First-principles data

1. strontium hexafluorozirconate in Cmme, point defect S$_\text{F}$, 8m site at (0, 0.08, 0.15): r2SCAN with HSE06 band edges (remark: further charges may be stable) transition level above valence band (+3/+1) 3.37 eV, transition level below conduction band (+3/+1) 5.35 eV, transition level above valence band (+1/0) 4.09 eV, transition level below conduction band (+1/0) 4.63 eV, transition level above valence band (0/-1) 4.29 eV, transition level below conduction band (0/-1) 4.43 eV
2. clinopyroxene ZnSiO3 in C2/c, interstitial O: DFT-HSE06 transition level above valence band (+1/0) 1.17 eV, transition level below conduction band (+1/0) 4.38 eV, transition level above valence band (0/-2) 2.78 eV, transition level below conduction band (0/-2) 2.77 eV
3. BaAsSe3 in P21/c, Se vacancy, site 4e at 0.36 0.5 0.27: DFT-HSE06 transition level above valence band (+1/0) 0.15 eV, transition level below conduction band (+1/0) 2.26 eV
4. Ca$_5$SrO$_6$ in C2/m, point defect Cl$_\text{O}$, 8j site at (0.24, 0.33, 0.75): r2SCAN with HSE06 band edges transition level above valence band (+1/0) 5.16 eV, transition level below conduction band (+1/0) 0.03 eV
5. WN2 in Fd-3m, interstitial H: r2SCAN with HSE06 band edges transition level above valence band (+1/0) 1.37 eV, transition level below conduction band (+1/0) 0.00 eV
6. MgCaGe$_2$O$_6$ in C2/c, point defect V$_\text{Ca}$: r2SCAN with HSE06 band edges transition level above valence band (-1/-2) 2.11 eV, transition level below conduction band (-1/-2) 3.06 eV
7. CdBeGe$_2$P$_4$ in I$\bar{4}$, point defect H$_\text{i}$: DFT-HSE06 transition level above valence band (+1/-1) 1.17 eV, transition level below conduction band (+1/-1) 0.55 eV
8. Zr$_2$Ba$_3$O$_7$ in I4/mmm, point defect Mn$_\text{Zr}$: DFT-HSE06 (remark: further charges may be stable) transition level above valence band (+1/0) 0.27 eV, transition level below conduction band (+1/0) 4.41 eV, transition level above valence band (0/-1) 2.12 eV, transition level below conduction band (0/-1) 2.56 eV, transition level above valence band (-1/-2) 3.02 eV, transition level below conduction band (-1/-2) 1.66 eV
9. ScAgBaSe$_3$ in P2$_1$/m, point defect Sc$_\text{Ba}$: r2SCAN+rVV10 with HSE06 band edges transition level above valence band (+1/0) 1.39 eV, transition level below conduction band (+1/0) 0.03 eV
10. scandium tantalate in Pnc2, point defect Ta$_\text{i}$: r2SCAN with HSE06 band edges transition level above valence band (+5/+4) 3.47 eV, transition level below conduction band (+5/+4) 1.77 eV, transition level above valence band (+4/+3) 3.54 eV, transition level below conduction band (+4/+3) 1.70 eV, transition level above valence band (+3/+2) 3.96 eV, transition level below conduction band (+3/+2) 1.28 eV
11. Ag3PSe4 in Pmn21, Br on Se's site, site 2a at 0 0.81 0.07: DFT-HSE06 transition level above valence band (+1/0) 0.74 eV, transition level below conduction band (+1/0) 0.67 eV, transition level above valence band (0/-1) 0.75 eV, transition level below conduction band (0/-1) 0.66 eV
12. Al$_7$InN$_8$ in Cm, point defect N$_\text{Al}$, Wyckoff 4b, (x, y, z) = (0.34, 0.25, 0.18): DFT-HSE06 (remark: further charges may be stable) transition level above valence band (+2/+1) 0.96 eV, transition level below conduction band (+2/+1) 3.59 eV, transition level above valence band (+1/0) 1.83 eV, transition level below conduction band (+1/0) 2.72 eV, transition level above valence band (0/-1) 2.45 eV, transition level below conduction band (0/-1) 2.10 eV